Simulation summary

crystal, case, theory, remark, result
Si(111) with one H bonded to every outermost Si atom, "etch step (*Si)SiH3 + H2O(g) → *SiH + SiH3(OH)(g) (H2O breaking the last Si-Si back bond), simulation cell with a 1.15 nm² cross-section parallel to the surface", transition-state theory on ωB97M-V//r²SCAN+rVV10 with a CCSD(T) cluster correction, r2SCAN+rVV10 missed its lab check on barriers, "log10 of the reaction rate per free site (s⁻¹) from the gas at 1 Torr and 25 °C -23.2; log10 of the reaction rate per free site (s⁻¹) from the gas at 1 Torr and 250 °C -12.3; log10 of the reaction rate per free site (s⁻¹) from the gas at 1 Torr and 600 °C -6.3; base-10 logarithm of the forward rate constant in s⁻¹ at 25 °C, with the adsorbed state as the initial state -16.5"
amorphous SiO2 surface with 1.4 free OH/nm², "etch step (*O)3Si(OH) + HF(g) → (*O)2SiF(OH) + *OH (HF breaking the Si-O back bond), four-coordinate Si site, Si-O = 1.62/1.63/1.65/1.66 Å in the initial state, 1.66 Å bond dissociates, 1.45 nm² periodic cell", transition-state theory on HSE06-D3(BJ)//r²SCAN+rVV10 with a CCSD(T) cluster correction, "r2SCAN+rVV10 missed its lab check on barriers; one patch of a glass that a learned potential made; one site of one small amorphous model; the surface is metastable, as it has a lower form", "log10 of the reaction rate per free site in s⁻¹ from the gas phase at 1 Torr and 25 °C -6.9; log10 of the reaction rate per free site in s⁻¹ from the gas phase at 1 Torr and 250 °C -3.0; log10 of the reaction rate per free site in s⁻¹ from the gas phase at 1 Torr and 600 °C -0.8; log10 of the forward rate constant (s⁻¹) at 25 °C, starting from the adsorbed reactant -2.4; log10 of the forward rate constant (s⁻¹) at 250 °C, starting from the adsorbed reactant 3.7; log10 of the forward rate constant (s⁻¹) at 600 °C, starting from the adsorbed reactant 6.9"